| crystal | symmetry | system | functional | remark | result | experimental value |
|---|---|---|---|---|---|---|
| PbHf2O6 | Pbcn | - | r2SCAN | - | modulus of rigidity (G) 72 GPa; E 190 GPa | - |
| tetragonal ZrSiO4 (100)/rhombohedral KErS2 (0001) heterojunction | - | - | r2SCAN+rVV10 with HSE06 band edges | 4f levels left out | valence band lineup (ZrSiO4 measured from KErS2) -5.44 eV; conduction band lineup (ZrSiO4 measured from KErS2) -2.15 eV | - |
| hexagonal MnAs (10-10) on top of cubic NaCl (100) | - | - | r2SCAN+rVV10 with HSE06 band edges | this method failed a lab check: a barrier's change between two metals on one substrate | n-type Schottky barrier height 3.76 eV; p-type Schottky barrier height 2.93 eV | - |
| cubic GaP (110) deposited on tetragonal BiOF (001) | - | - | r2SCAN+rVV10 | - | W_sep 0.593 J/m2; shortest film–substrate distance 1.99 Å; dipole potential step across the interface 1.39 eV | - |
| tetragonal RuO2 (100) deposited on cubic GaSb (110) | - | - | r2SCAN+rVV10 | - | shortest film–substrate distance 1.90 Å; dipole potential step across the interface 1.05 eV | - |
| monoclinic Zn3Mo2O9 (001) deposited on cubic GaAs (111)B | - | - | r2SCAN+rVV10 | - | W_sep 0.643 J/m2; shortest film–substrate distance 1.86 Å; dipole potential step across the interface -0.221 eV | - |
| orthorhombic Mn7C3 | Pnma, no. 62 | - | r2SCAN | - | W_adh with Zn(0001) (DFT, r²SCAN) 1.54 J/m2; interfacial energy with Zn(0001) (r2SCAN) 0.47 J/m2; ratio of work of adhesion to work of cohesion for the interface with Zn(0001) (DFT-r2SCAN) 1.98 | - |
| SiH/PbI2 van der Waals heterostructure | - | - | HSE06 with r2SCAN's spin-orbit shift | - | theoretical band gap of PbI2 2.54 eV; theoretical band gap of SiH 2.91 eV | - |
| Ta (110) on top of wurtzite-type BeO (11−20) | - | - | r2SCAN+rVV10 | - | interlayer distance at the interface 2.08 Å | - |
| ideal β-cristobalite SiO2 | - | - | r2SCAN | - | compression modulus 157 GPa | SiO2 (amorphous, fused silica): bulk modulus 37 GPa (approximate value) |
| trigonal BeF2 (10-11)/cubic RbCaF3 (110) heterojunction, lattice match 3 | - | - | r2SCAN+rVV10 with HSE06 band edges | - | valence band lineup (BeF2 measured from RbCaF3) -1.59 eV; conduction band lineup (BeF2 measured from RbCaF3) 0.754 eV | - |
| cubic LiCl (100) deposited on tetragonal CuAlS2 (110) | - | - | r2SCAN+rVV10 | - | W_sep 0.417 J/m2; shortest film–substrate distance 2.35 Å; dipole potential step across the interface -1.55 eV | - |
| cubic NaH (100)/cubic Ca3BiN (110) heterojunction, lattice match 2 | - | - | r2SCAN+rVV10 with HSE06 band edges | - | valence band lineup (NaH measured from Ca3BiN) -3.43 eV; conduction band lineup (NaH measured from Ca3BiN) 0.758 eV | - |
| cubic Sc3MgO | Pm-3m, no. 221 | - | r2SCAN | - | theoretical band gap 0.00 eV | - |
| I4/mmm In(110) on Fm-3m SrS(100) | - | - | r2SCAN+rVV10 | this method failed a lab check: work of separation | W_sep 0.438 J/m2 | - |
| orthorhombic Ti5Re2B6 | Cmmm, no. 65 | partner: Cu(111) | r2SCAN | - | W_adh with Cu(111) (DFT, r²SCAN) 3.58 J/m2; ratio of work of adhesion to work of cohesion for the interface with Cu(111) (DFT-r2SCAN) 1.14 | - |
| Nb2PS | P-6m2 | - | r2SCAN | - | first-step mass gain due to Al uptake 2.2 % | - |
| Fm-3m Ar(100) on P-4m2 AlGaAs2(001) [zincblende (100)] | - | - | r2SCAN+rVV10 with HSE06 band edges | - | valence band lineup (Ar measured from AlGaAs2) -5.85 eV; conduction band lineup (Ar measured from AlGaAs2) 2.81 eV | - |
| L10 CoNi | - | - | r2SCAN | - | site magnetic moment (max.) 2.00 Bohr magnetons; saturation magnetisation μ_0M_s 1.41 T; magnitude of the spin polarization at the Fermi level 57 %; energy change from FM to the most stable non-FM ordering 121 meV per magnetic atom | Co0.5Ni0.5 (alloy, Fm-3m): saturation moment per atom 1.14 μB; CoNi (Fm-3m): ordered moment 1.8 μB (for Co, neutron diffraction) |
| Ca4PbTi3O12 | P-1 | - | an optimally tuned hybrid (PBE-based, with a spin-orbit correction) | - | theoretical difference between the minimum direct gap and the fundamental gap with the optimally tuned hybrid functional 0.20 eV | - |
| TiGe2 on SiGe(001) | - | - | r2SCAN with HSE06 band edges | - | n-type Schottky barrier height 0.746 eV; p-type Schottky barrier height 0.288 eV | - |
| monoclinic Ni3Sn4 (001) deposited on cubic BaZrO3 (100), lattice match 2 | - | - | r2SCAN+rVV10 | - | shortest film–substrate distance 2.01 Å; dipole potential step across the interface 1.42 eV | - |
| SnSe2/SnS2 van der Waals heterostructure | - | - | r2SCAN+rVV10 | - | interlayer binding energy 12.2 meV Å⁻²; van der Waals gap 3.47 Å; interlayer dipole step -0.000397 eV | - |
| orthorhombic AlTaO4 (010)/rhombohedral Ga2O3 (0001) heterojunction | - | - | r2SCAN+rVV10 with HSE06 band edges | - | valence band lineup (AlTaO4 measured from Ga2O3) 0.366 eV; conduction band lineup (AlTaO4 measured from Ga2O3) 0.714 eV | - |